Crystal  Space group  System  Method  Remark  ΔH<sub>f</sub> [eV atom⁻¹]  observed
Al1 Ga2 O6 Y1  No. 146  -  GGA-PBE  -  -2.5  -
Cd1 Se1 Te1 Zn1  No. 156  -  GGA-PBE  -  -0.5  -
Ag1 Cu1 O6 Ta2  No. 155  -  GGA-PBEsol  -  -2.0  -
TlCr3TaO9  P-6c2  -  PBE+U  -  -2.2  -
Al1 As1 Ga1 Sb1  No. 25  -  PET-OMat-S (machine-learned potential)  -  -0.2  -
ordered Mg<sub>0.5</sub>Zn<sub>0.5</sub>Cl<sub>2</sub>  -  sheet  GGA-PBE  -  -1.5  -
C3 Hf2 Zr1  No. 164  -  DFT-LDA  doubtful: it includes the strain energy of another functional's geometry  -1.0  -
CsAgCl2  P-3m1  -  GGA-PBEsol  -  -1.1  -
CuAu-I-type MnPd  -  -  r²SCAN  not the ground state; doubtful: it includes the strain energy of another functional's geometry  -0.5  -
Al1 Pd1  No. 166  -  r²SCAN  -  -0.7  Al1 Pd1 (phase not stated): formation enthalpy = -180 kJ/mol
alpha-GeSe  No. 62  -  PET-OMat-S (machine-learned potential)  doubtful: it includes the strain energy of another functional's geometry  -0.2  formation enthalpy = -50.3 kJ/mol (298.15 K, fluorine combustion calorimetry)
TiZr2HfSi4  Pmm2  -  TPSS  doubtful: it includes the strain energy of another functional's geometry  -0.6  -
LiAg2As  Fm-3m  -  SevenNet-l3i5 (machine-learned potential)  -  -0.2  -
ordered Sn<sub>0.5</sub>Ge<sub>0.5</sub>Se  No. 160  -  GGA-PBE  -  -0.3  -
C3 Nb2 Ta1  No. 71  -  GGA-PBE  -  -0.6  -
Cl2 I1 Li1  No. 166  -  SCAN  -  -1.0  -
Ti2CN  R-3m  -  GGA-PBE  -  -1.3  -
B1 N2 Sb1  No. 187  -  rVV10  -  1.4  -
Hg1 Sr3  No. 225  -  PBE+D3  -  -0.1  -
Ag3 Co3 Sn2  No. 25  -  PET-OMat-S (machine-learned potential)  -  0.2  -
Al4 Cu1 Mg1 O8  No. 216  -  SevenNet-0 (machine-learned potential)  -  -2.7  -
Al3 Ru2 Ta3  No. 25  -  PET-OMat-S (machine-learned potential)  -  -0.3  -
Mo1 S4 Ta1  No. 187  -  DFT-LDA  doubtful: it includes the strain energy of another functional's geometry  -1.2  -
Al3 P2 Sb1  No. 156  -  AM05  -  -0.3  -
Ge1 O8 Si2 Sn1  No. 47  -  GGA-PBE  doubtful: it includes the strain energy of another functional's geometry  -1.9  -
ordered Si<sub>0.5</sub>Sn<sub>0.5</sub>  No. 194  -  GGA-PBE  doubtful: it includes the strain energy of another functional's geometry  0.4  -
Cu1 Ni3  No. 47  -  GGA-PBE  -  0.0  -
Mn1 Sb2 Tb4  No. 87  -  GGA-PBE  -  -0.5  -
InPbTe  R-3m  -  r²SCAN+rVV10  doubtful: it includes the strain energy of another functional's geometry  -0.1  -
ZrWN2  P-6m2  -  GGA-PBEsol  -  -1.1  -
Au1 Hg3  No. 194  -  r²SCAN+D4  doubtful: it includes the strain energy of another functional's geometry  0.1  -
Al2 As2 In1 P1  No. 44  -  PET-OMat-S (machine-learned potential)  -  -0.4  -